* Zr on the Hf sublattice at the 180° domain boundary on (110) in polar orthorhombic HfO2 (Pca2_1, No. 29), tetragonal pattern reversed, polar layers in register, charge 0, defect at (0, 0, 0) in the non-polar parent cell, one defect per 73 Å² of wall, wall moving with O crossing the cation plane: r2SCAN+rVV10 (remark: not checked against measurements; depends on the cell's width) barrier for the wall to step through the defect (easier direction) 0.241 eV, barrier for the wall to step through the defect (harder direction) 0.244 eV, highest overall climb for the wall to pass the defect (easier direction) 0.267 eV, highest overall climb for the wall to pass the defect (harder direction) 0.268 eV, barrier for the same area of wall without the defect 0.264 eV
* P_N at the 180° domain wall parallel to (21-30) in hexagonal wurtzite GaN, stepped IDB* (a kink each 2½ cells), propagating through movement of those kinks, net defect charge 0, one defect in each 87 Å² of wall: LDA on r2SCAN+rVV10 geometries (remark: not checked against measurements) barrier for the wall to step through the defect (easier direction) 0.974 eV, barrier for the wall to step through the defect (harder direction) 0.981 eV, highest overall climb for the wall to pass the defect (easier direction) 1.282 eV, highest overall climb for the wall to pass the defect (harder direction) 1.310 eV, barrier for the same area of wall without the defect 1.146 eV